DFT results

## Cs2CaMnF6 [Fm-3m, cubic]
DFT (LDA) results
computed widest gap near the Fermi level: 3.073 eV
computed gap between filled and empty levels: 3.073 eV

## ZnGa4Al5 [P-1, triclinic], point defect Ge_{Ga} (site 2 of 2), 1 in every 20 substituted
MACE-MPA-0 (machine-learned potential) results
remark: doubtful
substitution energy: 0.29 eV

## A-type yttrium oxide, point defect Ba_{Y}, 1 in every 18 substituted
r²SCAN+D3(BJ) results
net spin moment of the cell: 0.926 μB
largest spin moment on one atom: 0.147 μB

## Ni12CrGe5 [P-62m, hexagonal], intermediate defect pair
DFT-r2SCAN results
density of states within about 0.4 eV of the Fermi level: 0.637 states/eV per atom
spin polarisation near the Fermi level: 5.45 %
net spin moment of the cell: 8.792 μB
largest spin moment on one atom: 2.927 μB
interaction energy of the pair (negative for attraction): -0.139 eV